Simulation summary

trigonal VWS₃Se in P3m1, same cell size and shape as TaWS₃Se; HSE06+D3(BJ); largest on-site spin moment: 1.098 μB
orthorhombic Ca₃PI₃ in Pmm2; WC; heat of formation: -1.6 eV per atom